{"formula": "ordered MgS₀.₆Te₀.₄", "sg": "R3m", "xc": "r2SCAN meta-GGA", "calculated band gap [eV]": 1.97}
{"formula": "Ni3Cu3Sn2", "sg": "Amm2", "xc": "GGA-PBEsol", "calculated band gap [eV]": 0.00}
{"formula": "ordered Cd₀.₂₅Zn₀.₇₅S₀.₅Se₀.₅", "sg": "R3m", "xc": "GGA-PBEsol", "formation energy [eV per atom]": -0.69}
{"formula": "PdS₂ (palladium disulfide)", "sg": "Pbca", "case": "+2% (001) biaxial strain", "xc": "vdW-DF-cx", "density of states within about 0.4 eV of the Fermi level [states/eV per atom]": 0.328}